{"compound": "Si2CO6", "space_group": "C222", "method": "GGA-PBEsol", "electron effective mass m* [m_e]": 0.54}
{"compound": "HfSSe", "space_group": "P3m1", "method": "r²SCAN", "electron effective mass m* [m_e]": 0.54}
{"compound": "silver tetrachloroaluminate (AgAlCl4)", "space_group": "C2/m", "system": "two-dimensional structure, layer count 1", "method": "PBE+D3", "electron effective mass m* [m_e]": 0.45}
{"compound": "AlInO3", "space_group": "R3c", "method": "r²SCAN", "electron effective mass m* [m_e]": 0.32}
{"compound": "CaMg2S3O12", "space_group": "P63/m", "method": "LAK", "electron effective mass m* [m_e]": 0.66}
{"compound": "Mg4H2O5", "space_group": "P-3m1", "system": "two-dimensional structure, layer count 1", "method": "r²SCAN+rVV10", "electron effective mass m* [m_e]": 0.87}
{"compound": "BaSrScTaO6", "space_group": "F-43m", "method": "LDA", "electron effective mass m* [m_e]": 0.51}
{"compound": "HfWO5", "space_group": "Cc", "method": "LDA", "electron effective mass m* [m_e]": 1.21}